Task: estimate the DD-PBE0 on HSE06 geometries result for a pair made of substitutional silicon on the hafnium site and substitutional silicon on the hafnium site (Si_Hf–Si_Hf) in hafnium(IV) oxide (HfO2) in Pca2_1 (charge +1, spin 1/2, about C1 symmetry, nucleus: Si with 5 O at 1.69 to 1.81 Å, part of the defect, 1.81 Å from the atom with the most spin) (remark: a lower, rearranged state exists; the electron may be partly the host's own).
Answer: net spin on the atom (in its Voronoi cell) -0.013 electrons

Q: What does r2SCAN ΔSCF on r2SCAN+rVV10 geometries give for a surface Cu atom (bonded to 8 Cu, and to F of the adsorbate; 0.1 Å above the adsorbate-free surface's top heavy atom; one of 4 alike) beside reacted F2 (split into 2 × F (on Cu)) on clean Cu(100) (coverage 0.99 per nm²) (remark: its lab check passed, but had no case like this; other products may be lower)?
A: The core-level Cu 2p3/2 binding energy (from the Fermi level, calibrated to one measured line) is 932.16 eV, the core-level Cu 2p3/2 binding-energy shift (relative to the substrate's own line) is -0.64 eV, the initial-state part of the Cu 2p3/2 shift (relative to the substrate's own line) is -0.75 eV and the final-state (screening) part of the Cu 2p3/2 shift (relative to the substrate's own line) is 0.11 eV.

Q: What does ωB97X-D3(BJ) give for the gas-phase formation of RuClF4 and SiCl3F from RuF5 and SiCl4 via ligand exchange?
A: The Ru-Cl distance (new bond in the first product) is 2.14 Å, the Ru-Cl Mayer bond order (new bond in the first product) is 1.23, the Hirshfeld charge on the Ru in the first product is 0.91 e, the Si-F distance (new bond in the second product) is 1.58 Å, the Si-F Mayer bond order (new bond in the second product) is 1.18 and the Hirshfeld charge on the Si in the second product is 0.42 e.

Q: What does r2SCAN+rVV10 on rev-vdW-DF2 geometries give for an ordered monolayer of the aminosilane C10H17NSi (O-H* + R-SiMe2(NMe2) → O-SiMe2R* + HNMe2, R = phenyl) on Si(111), with one OH on each top Si atom (2.23 molecules per nm², 2 per cell) (remark: not checked against measurements)?
A: The reaction energy per molecule (from the uncoated surface and the gas, negative if favourable) is -1.04 eV.

Q: What does B2GP-PLYP-D3(BJ)//ωB97X-D3(BJ) give for the gas-phase dissociative ionization e⁻ + Al(OH)(Me-amd)2 → Al(Me-amd)2⁺ + OH + 2 e⁻ (Me-amd: N,N'-dimethylacetamidinato) (remark: not checked against measurements)?
A: The thermochemical threshold energy at 0 K is 9.19 eV.

Q: What does r2SCAN-D4/SMD//B3LYP-D4 with no outer waters give for the aqueous conversion of [Cu(NO3)3(H2O)2]⁻ (square pyramidal, doublet, ligand bound by 3 O) to [Cu(NO3)3(H2O)]⁻ (square pyramidal, doublet, ligand bound by 4 O) (balanced by liquid water; ligand, in any protonation state: nitrate) (remark: not checked against measurements)?
A: The standard Gibbs energy change at 25 °C is -1.1 kJ/mol.

Task: estimate the r2SCAN meta-GGA result for Mg on In's site next to Se on P's site in zinc-blende InP in F-43m (charge 0, atom: Mg with 3 P at 2.49 Å and 1 Se at 2.63 Å, part of the defect).
Answer: Bader charge of Mg (ground state) 1.55 e

Q: What does DFT-LDA give for Pca2₁ ZrO2 with 6.25% Er on cation sites, compensated by vacancies on 1.56% of O sites (clamped to the polar phase's (001) plane at 0% biaxial strain, in its own lowest orientation, one quasi-random Zr30Er2O63 cell) (remark: not checked against measurements)?
A: The energy relative to the polar Pca21 film is 0.0 meV per formula unit.